DFT results

r²SCAN gives Ba3AsClBr2 (P4/mmm) a mass per unit volume of 4.004 g/cm3, an average nearest-neighbor distance of 3.265 Å, an a of 6.530 Å, a c lattice constant of 6.636 Å and an average Ba-site bond length (6 nearest neighbors) of 3.283 Å. r²SCAN gives Sr6Ga2O (Fm-3m) a mass per unit volume of 3.917 g/cm3, an average nearest-neighbor distance of 2.804 Å, an a of 10.49 Å and an average Ga-site bond length (12 nearest neighbors) of 3.710 Å. r²SCAN gives NiSc2Cd (P4/mmm) a mass per unit volume of 5.777 g/cm3, an average nearest-neighbor distance of 2.827 Å, an a of 3.228 Å, a c lattice constant of 7.201 Å and an average Cd-site bond length (12 nearest neighbors) of 3.137 Å. PBEsol predicts that Fe3Si (Fm-3m) (uniaxially strained by -2.4% along [001]) has a mass per unit volume of 7.738 g/cm3, an average nearest-neighbor distance of 2.390 Å, a shortest bond length from Fe to its first coordination sphere of 2.390 Å, a maximum distance from Fe to its first-shell neighbors of 2.390 Å and a mean ε_trans of 0.904 %. When unstrained Fe3Si (Fm-3m) is measured, the density is 7.191 g/cm³ (single crystal, 293 K). PBEsol predicts that ordered Mn2CoSn0.5Si0.5 (P-4m2) (remark: doubtful) has a mass per unit volume of 8.528 g/cm3, an average nearest-neighbor distance of 2.442 Å, an a of 4.010 Å, a c lattice constant of 5.864 Å and an average Sn-site bond length (8 nearest neighbors) of 2.566 Å. PBEsol gives Mg3Cd3S2Te4 (P3m1) a mass per unit volume of 4.515 g/cm3, an average nearest-neighbor distance of 2.637 Å, an a of 4.407 Å, a c lattice constant of 21.53 Å and an average first-shell bond length around the Mg site of 2.668 Å. PBEsol predicts that rocksalt ZnTe has a mass per unit volume of 7.126 g/cm3, an average nearest-neighbor distance of 2.822 Å, an a of 5.645 Å and a min. NN distance for Zn of 2.822 Å. Experiment gives ZnTe (F-43m) a density of 5.65 g/cm³. PBEsol gives V2NdBaO5 (P4/mmm) a mass per unit volume of 7.025 g/cm3, an average nearest-neighbor distance of 2.094 Å, an a of 3.871 Å, a c lattice constant of 7.312 Å and an average V-site bond length (5 nearest neighbors) of 1.948 Å. r²SCAN+D3(BJ) gives C6Al2Cl10N2Te4 (P-1) a mass per unit volume of 2.838 g/cm3, an average nearest-neighbor distance of 1.819 Å, an a of 6.445 Å, a lattice parameter b of 8.514 Å, a c lattice constant of 11.19 Å and an average first-shell bond length around the Te site of 2.003 Å. r²SCAN predicts that Ta2W5 (C2/m) has a mass per unit volume of 18.48 g/cm3, an average nearest-neighbor distance of 2.758 Å, an a of 9.624 Å, a lattice parameter b of 4.528 Å, a c lattice constant of 5.312 Å and a cell angle beta (conventional cell) of 95.90 °. PBEsol predicts that PdLa (Pnma) has a mass per unit volume of 8.327 g/cm3, an average nearest-neighbor distance of 2.981 Å, a lattice parameter b of 4.648 Å, a c lattice constant of 5.724 Å and an average La-site bond length (7 nearest neighbors) of 3.079 Å. r²SCAN predicts that SnCuSc3Se7 (P63) has a mass per unit volume of 5.369 g/cm3, an average nearest-neighbor distance of 2.505 Å, an a of 9.828 Å, a c lattice constant of 6.433 Å and an average Sc-site bond length (9 nearest neighbors) of 3.029 Å.